Calculated properties

At the r²SCAN+rVV10 level, USe2Cl (Cmcm, #63) shows an average Bader volume of U of 18.7 Å3, an average Bader volume of Se of 28.5 Å3 and an average Bader volume of Cl of 25.8 Å3.
At the r2SCAN level, Fe6RhIr (P4/mmm) shows an average Bader volume of Fe of 11.1 Å3, an average Bader volume of Rh of 16.5 Å3 and an average Bader volume of Ir of 18.4 Å3.
At the r²SCAN+rVV10 level, the potassium actinium scandium telluride K3AcSc2Te6 (C2/m, #12) shows an average Bader volume of K of 22.6 Å3, an average Bader volume of Sc of 12.4 Å3, an average Bader volume of Ac of 26.9 Å3 and an average Bader volume of Te of 50.1 Å3.
According to r2SCAN, intermetallic V3RuRh4 (Amm2, #38) has an average Bader volume of V of 9.6 Å3, an average Bader volume of Ru of 14.6 Å3 and an average Bader volume of Rh of 16.1 Å3.